Calculated properties

amorphous Ga2O3, O atom (bonded to 4 Ga; to 3 Ga without the defect; 3.82 Å from the defect) at interstitial H (charge -1; as a hydroxyl; nearest metals Ga at 2.4 Å, Ga at 2.4 Å, Ga at 2.5 Å, Ga at 2.8 Å and Ga at 3.2 Å) / HSE06 on r2SCAN geometries (remark: such values missed their lab check; a learned potential made the glass; metals trap two of the electrons, and in HSE06 such forms are almost never as stable as charge +1; includes a lasting rearrangement of the glass) / ¹⁷O C_Q: 2.73 MHz
HfF4 adsorbed on an amorphous SiO2 surface carrying 4.1 F per nm², not dissociated, surface concentration 0.69E14 cm-2 / r2SCAN+rVV10 (remark: one small patch, and a learned potential made the glass; the surface is metastable, as it has a lower form) / Bader charge on the adsorbate (net, positive for electron loss): -0.05 e / vacuum level shift ΔE_vac due to adsorption: 0.30 eV
organosilicate glass (SiCOH) with 25% of the bridging O atoms replaced by CH2 (Si32C16O48H32 supercell), one triplet O2 molecule, lowest-energy site in one cell, centered 2.75 Å from the nearest atom of the pristine glass, shortest contact O–H 2.65 Å / r2SCAN on r2SCAN+rVV10 geometries (remark: not checked against measurements; the glass is a bond-switching model; the search can miss sites where the gas takes an electron or reacts) / binding energy of the dissolved species in the host (free gas as zero, negative if bound): -0.10 eV
gas-phase reaction Ta(NEt)(OH)3 → Ta(NEt)(OH)2 + OH / ωB97M-V//PBE0-D3(BJ) (remark: not checked against measurements) / BDE_298: 518.9 kJ/mol / Gibbs free energy change of the reaction at 298 K and 1 bar: 468 kJ/mol / Gibbs free energy change of the reaction at 500 K and 1 bar: 434 kJ/mol / Gibbs free energy change of the reaction at 700 K and 1 bar: 401 kJ/mol
*CH2C(O)CHC(CH)O → *CH2C(O)CHC(C)O + *H over Ru(0001) / optB88-vdW//rev-vdW-DF2 (remark: the same calculation in rev-vdW-DF2 missed its lab check) / ETS − EIS, with the adsorbed reactant as initial state: 0.50 eV
step SiN(CH3)2(ad) + H(ad) → HN(CH3)2(ad) + Si(ad) on the Ni termination of δ-Ni2Si(100) in the b < a < c cell setting / harmonic transition-state theory on r2SCAN+rVV10//rev-vdW-DF2 (remark: the same calculation in rev-vdW-DF2 missed its lab check on barriers; the surface itself rearranges) / log₁₀(k_−1/s⁻¹), reverse step, per site with θ = 1 for each reacting adsorbate, T = 300 °C: -1.7
the gas-phase dissociation SiH3(OCH2CF3) → SiH3 + OCH2CF3 / ωB97M-V//ωB97X-D3(BJ) (remark: not checked against measurements) / bond dissociation energy D_0: 4.76 eV
V_O + 2 H near the amorphous SiO2/amorphous InGaZnO4 interface, model 2, 1.7 Å into the a-SiO2 from interface 1 / HSE06 (remark: one site in one model; a metastable level; the passivant doesn't stay bonded at the defect; includes a wider rearrangement of the stack; its depth differs with its charge; this method missed its lab check) / defect level (+3/+2) above EV of a-InGaZnO4: 0.28 eV / defect level (+2/0) above EV of a-InGaZnO4: 2.13 eV
Si0.5Ge0.5(100)-2×1 with 1 ML of H (one on every dimer atom), O atom (in C5H11O2; bonded to C, and to Si of the surface) of reacted tBuCOOH (turned into C5H11O2 (with H from the slab, on Si)), surface coverage 0.82 nm⁻² / PBEsol ΔSCF on r2SCAN+rVV10 geometries (remark: one random arrangement of the alloy; other products may be lower) / BE(O 1s) relative to E_vac of the surface prior to adsorption (single-line experimental calibration): 536.31 eV
a-HfO2 with a surface OH coverage of 6.7 per nm², reaction HfCl4 → HfCl3* + Cl* at a full inhibitor layer of acetic acid (bound by AcOH + OH* → C2H3O2* + H2O; 6.7 per nm²), 1.19 nm² surface unit cell, gas-phase pressure of 10 Pa / transition-state theory on rev-vdW-DF2//r2SCAN+rVV10 (remark: not checked against measurements; from a constrained structure, not a true saddle; one patch of a glass that a learned potential made; other bonds change too; the final products' energy is unknown; with estimated vibrations) / log10 of the site-normalised net rate (s⁻¹) at 150 °C, parallel reactions not considered: -40.9 / log10 of the site-normalised net rate (s⁻¹) at 250 °C, parallel reactions not considered: -32.9 / log10 of the site-normalised net rate (s⁻¹) at 350 °C, parallel reactions not considered: -27.8
Mo((CH3)3CN)2(CH3NCH2)(N(CH3)2) adsorbed on Mo/N-terminated β-Mo2N(001) / optB88-vdW//rev-vdW-DF2 (remark: the same calculation in rev-vdW-DF2 missed its lab check; the program warned about an electronic state) / formation energy referenced to solid Mo and gas-phase CH4, NH3 and H2: 4.93 eV
polar orthorhombic (Pca21) ZrO2 with Ca on 3.12% of the cation sites and compensating vacancies on 1.56% of the O sites, (111) layer strained biaxially by 0%, random alloy modelled by a single Zr31CaO63 SQS, no domain walls, long axis as 1 and polarization direction as 3, fluorite taken as the nonpolar reference / PBEsol (remark: not checked against measurements) / e33: -1.38 C/m² / e31: -1.24 C/m² / e32: -1.72 C/m² / e15: -0.21 C/m² / e24: 0.73 C/m²
amorphous multicomponent oxide with In, Ga and Zn cations in a mole ratio of 2:2:1, Ga atom (bonded to 4 O; 4.00 Å from the defect) at interstitial H (charge +1; as a hydroxyl; nearest metals Ga at 2.3 Å, Ga at 2.5 Å, Zn at 2.6 Å, In at 2.7 Å and Zn at 3.2 Å) / HSE06 on r2SCAN geometries (remark: such values missed their lab check; a learned potential made the glass) / quadrupole interaction constant C_Q of the ⁷¹Ga nucleus: -11.4 MHz
Zr [P63/mmc], interstitial O, under 1 bar each of H2O and H2, if no compound forms / PBEsol on rescaled r2SCAN geometries (remark: the same calculation in r2SCAN missed its lab check on heats of solution; beyond the dilute limit, so only a formal value) / common logarithm of the equilibrium O-to-host atom ratio in solid solution at 100 °C: 42.8 / common logarithm of the equilibrium O-to-host atom ratio in solid solution at 400 °C: 22.8 / common logarithm of the equilibrium O-to-host atom ratio in solid solution at 800 °C: 13.7
fluorinated bixbyite Y2O3(111), with 3.1 F per nm², top Y atom (originally bonded to 3 O and 3 F) carrying 2 acac (the surface has 2 F fewer), 1.94 nm² cell / r2SCAN+rVV10 (remark: a state may be metastable) / q_Bader(Y): 2.22 e / total Bader charge of the ligands: -1.67 e / outward displacement of the Y atom: 0.07 angstrom / shortest Y–surface bond length: 2.16 angstrom / number of unbroken bonds between the Y atom and the surface: 3
Cl on O's site in amorphous InGaZnO4, mean over sites / HSE06 (relaxed in HSE06) (remark: a learned potential made the glass; not checked against measurements) / energy change on filling the oxygen vacancy from ½Cl2 (charge 0 before and +1 after, Fermi level at the conduction band edge, negative if favourable): -1.68 eV / energy change on filling the oxygen vacancy from ½Cl2 (charge +2 before and +1 after, Fermi level at the conduction band edge, negative if favourable): -1.84 eV
Ca3Tl5 [Cmcm], r2SCAN-optimized geometry with lattice parameters b < a < c / LAK + Boltzmann transport with a constant relaxation time (remark: the same calculation in r2SCAN missed its lab check on Hall coefficients for a constant mean free path; a component's sign depends on the scattering that is assumed) / weak-field ordinary Hall coefficient at 295 K with the magnetic field along the a axis: -5.38 ×10⁻¹⁰ m³/C / ordinary low-field Hall coefficient RH for B ∥ b at 295 K (negative for electrons): 3.69 ×10⁻¹⁰ m³/C / ordinary Hall coefficient R0 in the low-field limit (T = 295 K, H ∥ c, negative for electrons): -2.58 ×10⁻¹⁰ m³/C / ordinary Hall effect (OHE) coefficient averaged over orientations at 295 K (weak field, negative for electrons): -1.42 ×10⁻¹⁰ m³/C
amorphous multicomponent oxide with In, Ga and Zn cations in a mole ratio of 4:1:1, In atom (bonded to 5 O; 3.55 Å from the defect) at interstitial H (charge -1; as a hydroxyl; nearest metals Zn at 2.3 Å, In at 2.5 Å, In at 2.6 Å, In at 2.6 Å and In at 2.8 Å) / r²SCAN (remark: such values missed their lab check, which had only other elements; a learned potential made the glass; it may ionize in a larger cell; metals trap two of the electrons, and in HSE06 such forms are almost never as stable as charge +1) / indium-115 quadrupolar coupling C_Q: -226 MHz / ηQ: 0.88
diamond-cubic Ge [Fd-3m], Bi on Ge's site, charge +1, no free-carrier scattering, 1e20 defects/cm³ / r2SCAN + T-matrix and Boltzmann transport (remark: this method missed its lab check on dopants that give free carriers) / relative decrease in lattice thermal conductivity κL at 300 K: 40 % / extra thermal resistivity at T = 300 K: 11 m K/kW
gas-phase reaction CH3C(CH2)CCH → CH2C(CH2)CCH + H / optB88-vdW//PBE0-D3(BJ) (remark: not checked against measurements) / reaction enthalpy at 298 K: 363.6 kJ/mol
Ga dangling bond (backed by three As) with added Cl near the interface of Al2O3 on In0.5Ga0.5As(110), 0.8 Å into the In0.5Ga0.5As from interface 2, lower (110) face of In0.5Ga0.5As against Al2O3 / r²SCAN (remark: one site in one model; shallow levels aren't counted; a lower structure may be missing; the passivant also bonds to other atoms; includes a wider rearrangement of the stack) / defect charge q stable over the whole In0.5Ga0.5As bandgap: 0.00 e
polar orthorhombic (Pca21) HfO2 with La on 3.12% of the cation sites, Gd on 3.12% of the cation sites and compensating vacancies on 1.56% of the O sites, stress-free, one quasi-random Hf30LaGdO63 cell, single domain, axis 1 the long one and 3 along the polarization as counted from fluorite / PBEsol (remark: not checked against measurements) / elastic constant C44: 86 GPa / elastic constant C55: 83 GPa / elastic constant C66: 118 GPa
gaseous CH2=CF, name: 1-fluorovinyl radical / ωB97X-D3(BJ) / zero-point vibrational energy (ZPVE): 0.846 eV / lowest harmonic wavenumber ν̃_min: 459 cm-1 / harmonic wavenumber of the highest-frequency mode: 3280 cm-1
AlSb, point defect Zn(i) / r2SCAN+rVV10 with HSE06 band edges (remark: a lower state may be missing) / lower limit of the stable charge states: 0.00 e